{"formula": "dissociation of adsorbed SiH2OCH(CH3)2 into adsorbed SiHOCH(CH3)2 and adsorbed H on the Si-terminated (021) surface of C49-TiSi2 (indexed with a < c < b)", "xc": "r2SCAN+rVV10//rev-vdW-DF2", "remark": "the same calculation in rev-vdW-DF2 missed its lab check", "Ea from the adsorbed reactant [eV]": 0.55}
{"formula": "SiH2OH adsorbed on Si-terminated tetragonal WSi2(112)", "xc": "rev-vdW-DF2", "remark": "this method missed its lab check; some starts fell apart, so it may be short-lived", "ΔE_form with H2O, SiH4 and H2 gases as the energy reference [eV]": -1.70}
{"formula": "N-doped amorphous In-Zn-O (one N_O, In:Zn = 1:5)", "case": "charge +1, as N bonded to an O, with O bonded to Zn at 2.00 Å, Zn at 2.03 Å, and N bonded to Zn at 1.94 Å, Zn at 1.97 Å, Zn at 2.14 Å", "xc": "r²SCAN", "remark": "a learned potential made the glass", "O–N bond length [angstrom]": 1.553, "highest defect-mode frequency in the harmonic, fixed-host approximation [cm-1]": 700, "Bader partial charge on that oxygen [e]": -0.88, "Bader partial charge on that nitrogen [e]": -0.86}
{"formula": "loss of H⁻ from gaseous MgHCl⁻ to give MgCl", "xc": "ωB97M-V//ωB97X-D3(BJ)", "remark": "not checked against measurements", "energy of dissociation at 0 K [eV]": 2.69}
{"formula": "tetragonal P4mm BaTiO3(001) slab between two Rh-terminated RhAl(001) contacts held at the same potential", "case": "17 cation planes thick, ending in BaO, CsCl-type RhAl strained to fit the film, abrupt single-domain model, planes counted from the interface that the polarization points away from", "xc": "r2SCAN+rVV10", "remark": "not checked against measurements; the electrode is strained by up to 5.7%", "out-of-plane polar cation–anion displacement δz in cation plane 1 [angstrom]": 0.34, "out-of-plane polar cation–anion displacement δz in cation plane 2 [angstrom]": 0.10, "out-of-plane polar cation–anion displacement δz in cation plane 3 [angstrom]": 0.15, "out-of-plane polar cation–anion displacement δz in cation plane 4 [angstrom]": 0.14, "out-of-plane polar cation–anion displacement δz in cation plane 5 [angstrom]": 0.13, "out-of-plane polar cation–anion displacement δz in cation plane 6 [angstrom]": 0.14}
{"formula": "bare α-Al2O3(0001)", "case": "recoil ejection of O from the surface, kick 25° from the outward normal at a random open azimuth to the O atom, which has 3 O-Al bonds to the surface and lies 0.14 Å below the highest atom, 1.37 nm² cell at 0 K, one trajectory after a recoil of 14.09 eV", "xc": "r2SCAN molecular dynamics", "maximum restoring force on the O atom [eV/Å]": 4.70, "oxygen height increase Δh at peak force [angstrom]": 1.38, "emission angle with respect to the normal at the moment the oxygen escapes the surface [deg]": 52, "lateral translational energy of O upon detachment from the surface [eV]": 1.01, "kinetic energy in the slab upon escape of the oxygen atom [eV]": 1.55, "maximum slab-atom displacement d_max as the O clears the surface [angstrom]": 1.32}
{"formula": "PtF3⁻ formation by electron attachment to gas-phase PtF4 with loss of a neutral fluorine atom", "xc": "r2SCAN-D4//ωB97X-D3(BJ)", "remark": "not checked against measurements", "thermochemical threshold Eth(0 K) [eV]": 0.11}
{"formula": "the aqueous cleavage of the Si-H bond of SiH(SiH3)2-H (a cluster model of silicon) by F⁻ with NH4⁺", "case": "3 further explicit waters, etchant at 1 mol/L, its parts already together, associative path", "xc": "ωB97M-V/C-PCM//B3LYP-D4", "remark": "this method missed its lab check", "Gibbs energy change ΔG for forming the prereaction complex from the separated reactants at 25 °C [kJ/mol]": 35.6, "activation free energy from the separated reactants to the first transition state (Si–F bond formation) at 25 °C [kJ/mol]": 68.6, "Gibbs free energy change for forming the intermediate adduct from the separated reactants at 25 °C [kJ/mol]": 60.6, "relative Gibbs energy of TS2 (Si-H cleavage and H transfer, 25 °C, separated reactants = 0) [kJ/mol]": 103.8, "ΔGPC relative to isolated reactants (T = 25 °C) [kJ/mol]": -9.0}
{"formula": "one Ti atom on free-standing graphene with a four-atom hole (one C and its three neighbours)", "xc": "r2SCAN+rVV10", "remark": "not checked against measurements; the atom falls into the opening, which then holds it; a hop in from further out wasn't calculated; leaving the opening costs more", "penetration barrier through the sheet from the landing site [eV]": 0.00}
{"formula": "α-cristobalite SiO2(101) with 4.9 NH2 per nm²", "case": "etch step (*O)3Si(NH2) + HF(g) + NH3(g) → (*O)2SiF(NH2) + *OH + NH3(g) (HF breaking the Si-O back bond, with NH3 as the proton's relay), 1.63 nm² cell", "xc": "RPBE//r2SCAN+rVV10", "remark": "not checked against measurements; a better way to the gas may need less; the surface is metastable, as it has a lower form", "E_des of the gaseous product [eV]": -0.20}
{"formula": "Ge(100)-(2×1):H with one H per dimer atom", "case": "etch step (*Ge)2(*GeH)GeH + HF(g) + H2O(g) → (*Ge)2GeHF + *GeH2 + H2O(g) (HF breaking the Ge-Ge dimer bond, with H2O as the proton's relay), 1.28 nm² cell", "xc": "r2SCAN+rVV10", "remark": "so low a frequency is only rough", "ν_imag(TS) (lower bound) [cm-1]": 103}
{"formula": "AlN(0001) (initially 0.75 ML NH2 + 0.25 ML NH3 filling the Al top sites) with 6.0 F atoms per nm² in place of NH2", "case": "1.00 nm² cell", "xc": "r2SCAN+rVV10", "remark": "the polar slab has an unscreened field", "N_broken (back bonds, per cell)": 0.0}
{"formula": "pair of neutral Ca and Co atoms in vacuum", "case": "lowest electronic state found, spin-unrestricted", "xc": "scalar-relativistic r2SCAN", "total spin squared ⟨S²⟩ at an interatomic distance of 0.5 Å": 0.78, "total spin squared ⟨S²⟩ at an interatomic distance of 0.6 Å": 0.75, "total spin squared ⟨S²⟩ at an interatomic distance of 0.7 Å": 0.75, "total spin squared ⟨S²⟩ at an interatomic distance of 0.8 Å": 0.75, "total spin squared ⟨S²⟩ at an interatomic distance of 0.9 Å": 0.75, "total spin squared ⟨S²⟩ at an interatomic distance of 1 Å": 0.75}
{"formula": "V_O near the interface of amorphous HfO2 deposited on monolayer WSe2", "case": "2.0 Å into the amorphous HfO2 from interface 2, at a site bonded to 3 Hf", "xc": "r2SCAN+rVV10", "remark": "one site in one model; the defect moves or rebonds away from this site; a lower structure may be missing; the same calculation in HSE06 missed its lab check", "defect level (+2/0) above the valence band edge of monolayer WSe2 [eV]": 0.45}
{"formula": "clean Cu(111) surface", "case": "SiH2I2 adsorbed, 0.88 nm² cell, gas at 10 Pa", "xc": "transition-state theory on rev-vdW-DF2//r2SCAN+rVV10", "remark": "this method missed its lab check on desorption; the adsorbed molecule has a nearly broken bond", "log10 θ_mol,eq (fractional, non-reactive) at 250 °C": 0.0}
{"formula": "B2 ScAg", "sg": "Pm-3m", "xc": "RPBE + Boltzmann transport", "remark": "the same calculation in r2SCAN missed its lab check", "electron mean free path at 295 K, ρλ/ρph [nm]": 5.84, "λe (current-weighted, T = 295 K) [nm]": 6.07}
{"formula": "amorphous InGaZnO4 of low density (4.75 g/cm³)", "case": "O atom (bonded to 2 In and 1 Ga at 1.82 to 2.31 Å), defect-free, quenched sample 1", "xc": "LAK on r2SCAN geometries", "remark": "such values missed their lab check; a learned potential made the glass", "¹⁷O C_Q [MHz]": 4.35}
{"formula": "precursor complex in the gas-phase formation of Si(CH3)3(OOSi(OSiH3)3) and HCl from SiCl(CH3)3 and Si(OOH)(OSiH3)3", "case": "singlet; second reactant: a molecular model of a hydroperoxide; surface modeled: silica", "xc": "ωB97X-D3(BJ)", "H–Cl distance (bond formed in the reaction) [angstrom]": 2.35, "MBO(H–Cl) for the bond formed during the reaction": 0.08}
{"formula": "IrAl", "sg": "Pm-3m", "case": "randomly placed Cu atoms on Al sites, 11.8 per 100 lattice sites, or 24% of the Al sites", "xc": "r2SCAN on PBEsol geometries", "DOS at EF [states/(eV atom)]": 0.29}
{"formula": "monoclinic hafnium oxide", "case": "interstitial Mo atom, charge +2, spin 1, about Ci symmetry, nucleus: Hf with 7 O at 2.03 to 2.25 Å, 3.3 Å from the atom with the most spin, mean of 2 alike", "xc": "PBEsol on HSE06 geometries", "remark": "the ground state is unsure", "Voronoi spin population of the atom [electrons]": 0.002}
{"formula": "Gd,Ga-codoped m-ZrO2 (P21/c), 3.12% Gd and 3.12% Ga per cation site, compensating V_O on 1.56% of O sites", "case": "stress-free, one quasi-random Zr30GdGaO63 cell", "xc": "HSE06", "remark": "not checked against measurements; 4f levels left out", "calculated Eg (counting any defect levels) [eV]": 5.32}
{"formula": "gas-phase reaction GaMe3 + H2S → GaMe2(SH) + CH4", "xc": "PBE0-D3(BJ)", "transition-state imaginary wavenumber (magnitude) [cm-1]": 1074, "transition-state S-H bond length (bond being broken) [angstrom]": 1.599, "transition-state Ga-C bond length (bond being broken) [angstrom]": 2.150, "forming C-H bond length in the transition state [angstrom]": 1.529, "forming Ga-S bond length in the transition state [angstrom]": 2.510}
{"formula": "reaction Ru(Me-amd)2(CO)2(g) + 2 AlH3(N(CH3)3)(g) → Ru(s) + 2 AlH2(Me-amd)(g) + 2 N(CH3)3(g) + 2 CO(g) + H2(g)", "case": "Me-amd: N,N'-dimethylacetamidinate", "xc": "rev-vdW-DF2", "remark": "this method missed its lab check, putting depositions too far uphill", "ΔE_elec of reaction [eV]": 0.61, "free energy of reaction, ΔGr, at 200 °C and a partial pressure of 1 bar for each gas [eV]": -2.47, "free energy of reaction, ΔGr, at 300 °C and a partial pressure of 1 bar for each gas [eV]": -3.04, "free energy of reaction, ΔGr, at 400 °C and a partial pressure of 1 bar for each gas [eV]": -3.62}
{"formula": "clean Si-Co-Si trilayer-terminated CoSi2(111)", "case": "surface Co atom (bonded to 7 Si, and to Al of the adsorbate; 0.6 Å below the adsorbate-free surface's top heavy atom) beside reacted AlMe2(OiPr) (split into C4H10AlO (on Co and Si) and CH3 (on Si)), coverage 0.91 per nm²", "xc": "r2SCAN ΔSCF on r2SCAN+rVV10 geometries", "remark": "its lab check passed, but had no case like this; other products may be lower", "binding energy offset of the cobalt 2p3/2 photoemission peak from the substrate's own peak [eV]": -0.02, "Co 2p3/2 XPS shift due to initial-state effects, measured from the substrate's own peak [eV]": 0.05, "Co 2p3/2 final-state shift vs. the substrate line [eV]": -0.07}